Simulation summary

r2SCAN ΔSCF on r2SCAN+rVV10 geometries run on clean m-ZrO2(-111), I atom (bonded to Hf, and to 2 Zr of the surface) of intact adsorbed HfI4, coverage 0.75 per nm² (remark: not checked against measurements) finished: I 3d5/2 binding energy shift relative to I bonded to Hf in gas-phase HfI4 = -1.84 eV, I 3d5/2 CLS in the initial-state approximation, relative to I bonded to Hf in isolated HfI4 molecules = -0.63 eV, final-state term of ΔBE(I 3d5/2) vs. gas-phase HfI4 (reference I bonded to Hf) = -1.21 eV
rev-vdW-DF2 run on 2-atom Al nanocluster on β-Si3N4(10-10) whose surface holds 4.5 NH2 and 4.5 NH per nm², lowest form found, unreacted with the surface (remark: the same calculation in r2SCAN+rVV10 missed its lab check; may include a change of the surface itself) finished: binding energy per atom relative to isolated adatoms (positive = bound) = 0.43 eV, energy to remove one atom from the cluster as an isolated adatom = 0.85 eV